| compound | functional | shortest distance across the interface [Å] | interface dipole Δ [eV] |
|---|---|---|---|
| cubic TiN(100) on a tetragonal LaOF(101) substrate, lattice match 2 | r2SCAN+rVV10 | 2.06 | 0.448 |
| I41/amd YSi2(001) on P63mc ZnS(10-10) [4H polytype] | r2SCAN+rVV10 | 2.51 | -0.621 |
| cubic TiN(100) on a cubic Na₂S(111) substrate | r2SCAN+rVV10 | 2.52 | 0.824 |
| orthorhombic NiGe(001) on a tetragonal KAlF₄(001) substrate | r2SCAN+rVV10 | 3.11 | 0.774 |
| C49 ZrSi₂(010) on a tetragonal BaZrN₂(001) substrate | r2SCAN+rVV10 | 1.77 | 2.60 |
| Td-WTe₂(001) on a hexagonal AlN(112̄0) substrate, lattice match 3 | r2SCAN+rVV10 | 3.02 | -0.258 |
| cubic SrHg(111) on a trigonal CaMg₂As₂(0001) substrate | r2SCAN+rVV10 | 2.80 | -0.0420 |
| fcc Ag(100) on a cubic FeSi(100) substrate | r2SCAN+rVV10 | 2.45 | -0.381 |